PBEsol gives a sheet of tin selenide (SnSe) (both in-plane lattice constants changed by +2%) a lowest Γ-point phonon frequency excluding acoustic modes (imaginary reported as negative) of 37.98 cm^-1. Measurements on LiAlO2 (orthorhombic, Pna21) find a refractive index of 1.604 (at 589 nm, least principal value). PBE predicts that alpha-lithium aluminate has a lowest Γ-point phonon frequency excluding acoustic modes (imaginary reported as negative) of 235.8 cm^-1, a ⟨ε$_{∞}$⟩ of 3.096, a mean long-wavelength refractive index of 1.760 and a refractive index difference n$_{e}$ − n$_{o}$ of -0.057. Vashishta (force field) gives zinc-blende indium phosphide (biaxial ε$_{∥}$ = -4.5%, (001) plane) a lowest Γ-point phonon frequency excluding acoustic modes (imaginary reported as negative) of 330.5 cm^-1. PET-OMat-S (machine-learned potential) predicts that NbPdSi$_{2}$ (Pmma) has a lowest Γ-point phonon frequency excluding acoustic modes (imaginary reported as negative) of 74.96 cm^-1. PBE gives N$_{2}$PbZn$_{2}$ (P-3m1) a lowest Γ-point phonon frequency excluding acoustic modes (imaginary reported as negative) of -104.9 cm^-1. MACE-MPA-0 (machine-learned potential) gives hcp Sn (P63/mmc) a lowest Γ-point phonon frequency excluding acoustic modes (imaginary reported as negative) of 19.19 cm^-1. MACE-MPA-0 (machine-learned potential) gives theta-tantalum nitride (P-6m2) (biaxial ε$_{∥}$ = -2.4%, (0001) plane) a lowest Γ-point phonon frequency excluding acoustic modes (imaginary reported as negative) of 434.4 cm^-1. PET-OMAD-S (machine-learned potential) gives Hf$_{5}$Sr (P2/m) a lowest Γ-point phonon frequency excluding acoustic modes (imaginary reported as negative) of 40.77 cm^-1. GFN1-xTB (tight binding) gives ordered AlP$_{0.5}$As$_{0.25}$Sb$_{0.25}$ (R3m) a lowest Γ-point phonon frequency excluding acoustic modes (imaginary reported as negative) of 14.32 cm^-1. r2SCAN predicts that L12 AuPd$_{3}$ (Pm-3m) (biaxial ε$_{∥}$ = -1%, (110) plane) has a lowest Γ-point phonon frequency excluding acoustic modes (imaginary reported as negative) of 121.0 cm^-1. PBEsol gives Al3PAs2 (P3m1) a lowest Γ-point phonon frequency excluding acoustic modes (imaginary reported as negative) of 65.14 cm^-1 and a ⟨ε$_{∞}$⟩ of 9.107. PBE predicts that AlH$_{6}$La (R-3m) (biaxial ε$_{∥}$ = +1%, (0001) plane) has a lowest Γ-point phonon frequency excluding acoustic modes (imaginary reported as negative) of -39.62 cm^-1. PBE+D3(BJ) gives a sheet of gallium telluride (GaTe) (both in-plane lattice constants changed by +0.75%) a lowest Γ-point phonon frequency excluding acoustic modes (imaginary reported as negative) of 41.69 cm^-1. PBE gives K2PtCl6-type Rb2MoCl6 a lowest Γ-point phonon frequency excluding acoustic modes (imaginary reported as negative) of 30.71 cm^-1. PBE gives YAlO3 (R3m) a lowest Γ-point phonon frequency excluding acoustic modes (imaginary reported as negative) of 194.0 cm^-1. PET-OMat-S (machine-learned potential) gives Ba3Pb3Nb4S16 (C2/m) a lowest Γ-point phonon frequency excluding acoustic modes (imaginary reported as negative) of -39.94 cm^-1.